DFT results

Mo3WO12 (P1) (+3% biaxial strain in the (001) plane) was studied in r2SCAN (remark: doubtful: two programs disagree under PBEsol), where its longest W bond length in the first coordination shell equals 2.112 Å and its strain component in the direction normal to (001) equals -3.884 %.

Sc2Ni5RhB4 (Cmmm) was studied in PBEsol, where its V/N equals 11 Å^3/atom.

Within HSE06, Ti4ZrS5Se5 (P3m1) is found to have an electronic density of states near the Fermi level (within about 0.4 eV) of 0.149 states/eV per atom.

LuIr4Au (F-43m) was studied in r2SCAN, where its V/N equals 17 Å^3/atom.

Within PBEsol, BaSr2BPO3 (P6_3mc) is found to have a me* of 1.11 m_0.

Within r²SCAN+rVV10, NiAlF6 (C2/m) is found to have a heat of formation of -2.8 eV per atom.

copper aluminum ditelluride (CuAlTe2) (Pm) (at 1.5 GPa) was studied in PBEsol+D3(BJ), where its calculated electronic band gap equals 0.4 eV. Experiment gives CuAlTe2 (I-42d) at ambient pressure a band gap of 2.06 eV.

α-NaFeO2-type SrHfN2 (R-3m) was studied in PET-MAD-S 1.6 (machine-learned potential), where its lattice thermal conductivity (κxx + κyy + κzz)/3 at 300 K equals 7.235 W/(m·K), its κph(300 K) perpendicular to the c axis equals 7.893 W/(m·K), its κL along the c axis at 300 K equals 5.919 W/(m·K) and its mean κ_lat of the monoisotopic crystal at T = 300 K equals 7.278 W/(m·K).

Zn2GaPN4 (I-4) was studied in HSE06, where its calculated electronic band gap equals 3.9 eV.

Within HSE06+D3, fluorine (F) (Fmmm) (at 1 GPa) is found to have a ρ of 2.205 g cm⁻³. Measurements on F2 (solid) at ambient pressure find a density of 1.9 g/cm³.

Within r²SCAN+D3(BJ)-ATM, Zn2VO4 (Fd-3m) is found to have a largest on-site spin moment of 0.878 μB.

scheelite-type scandium vanadate (-1.5% biaxial strain in the (001) plane) was studied in SG4, where its E_strained − E_unstrained equals 5.428 meV per atom and its average in-plane normal stress (+ tensile, − compressive) equals -5.432 GPa.